Computed values

crystal	case	method	remark	result
Ga vacancy near the interface of Al2O3 on GaN(0001)	3.4 Å into GaN from interface 1, Ga-face GaN (0001) / Al₂O₃, 4-fold N coordination	HSE06	one site in one model; the defect moves or rebonds away from this site; includes a wider rearrangement of the stack; not converged with the cell's size; this method missed its lab check	energy of the +4/+3 transition level relative to the valence-band edge of GaN 0.38 eV; E_c − E(+4/+3), GaN 2.83 eV; (+4/+3) charge transition level above the VBM of amorphous Al₂O₃ 0.77 eV; E_CBM(a-Al₂O₃) − ε(+4/+3) 4.66 eV; energy of the +3/+2 transition level relative to the valence-band edge of GaN 1.36 eV; E_c − E(+3/+2), GaN 1.85 eV
the reactant complex of the gas-phase oxidative addition Ru(CO)3 + SiH2Cl2 → Ru(SiH2Cl)Cl(CO)3	singlet	PW6B95-D3(BJ)//ωB97X-D3(BJ)	not checked against measurements	relative enthalpy ΔH at 298 K (isolated reactants taken as zero) -66.8 kJ mol⁻¹
Si located at the Σ7 (0001) twist grain boundary of hcp Ru	substituted for the most compressed Ru atom, one solute atom per 1.33 nm² of grain boundary	r2SCAN	this method missed its lab check	segregation energy relative to a substitutional site in bulk Ru (negative = favorable segregation) -0.21 eV
bare Mo(110)	C atom (bonded to 3 H and C) of intact adsorbed butanal, coverage 0.89 per nm²	r²SCAN+rVV10	-	C-H bond distance 1.09 Å; d_C-C 1.52 Å; height above the topmost non-hydrogen atom of the adsorbate-free surface 4.2 Å
HfO₂ in the tetragonal P42/nmc phase with 6.25% barium and 6.25% molybdenum substitution on the cation sublattice	fully relaxed, single Hf₂₈Ba₂Mo₂O₆₄ SQS	r²SCAN+rVV10	not checked against measurements; the tetragonal cell is distorted, and is tetragonal only on average	shortest pseudocubic lattice parameter 5.114 Å; b_pc (a_pc ≤ b_pc ≤ c_pc) 5.143 Å; largest of the three pseudocubic cell lengths 5.208 Å
amorphous Si3N4 with 4.3 NH2 and 4.3 NH per nm²	reaction [C5H7O2]* + RuCp2 → C5H5* + [C5H7O2]Ru(C5H5) (RuCp2 = bis(cyclopentadienyl)ruthenium) at a full inhibitor layer of acetylacetone (enol) (bound by Hacac + NH2* → C5H7O2* + NH3; 3.4 per nm²), 1.16 nm² cell, gas at 10 Pa	transition-state theory on rev-vdW-DF2//r²SCAN+rVV10	not checked against measurements; from a constrained structure, not a true saddle; its edge-sharing tetrahedra may be unusually reactive; one patch of a glass that a learned potential made; the slab has a lower form; with estimated vibrations	log10 of the surface reaction rate constant relative to the adsorbed state, k in s⁻¹, T = 250 °C -54.1
amorphous SiO2 with 4.1 Si-CH3 per nm²	surface O atom (bonded to Si, and to Si of the adsorbate; 2.3 Å below the adsorbate-free surface's top heavy atom) beside reacted SiCl4 (split into Cl3Si (on O) and Cl (on Si)), coverage 0.69 per nm²	r²SCAN on r²SCAN+rVV10 geometries	one small patch, and a learned potential made the glass; other products may be lower	Q_Bader of O (ground state) -1.61 e; final-state Bader charge of O, including the core-hole charge -0.91 e
the aqueous cleavage of the Zr-O bond of Zr(OH)2F-OZr(OH)3 (a cluster model of ZrO2) by HF	3 further explicit waters, etchant at 1 mol/L, a path on which the metal first binds the new group	PBE0-D3(BJ)/SMD//B3LYP-D4	this method missed its lab check; the change with temperature is unreliable; another path, with a much lower barrier, may be taken instead; the metal has fewer neighbors than in many solids, so may react far more easily than its film; the metal may hold too few waters; ωB97M-V's barriers on metals are below measured ones; forms with a further bridge, which can be much lower, were left out	log10 of the per-bond transition state theory rate in s⁻¹ at 80 °C in 1 M etchant 7.5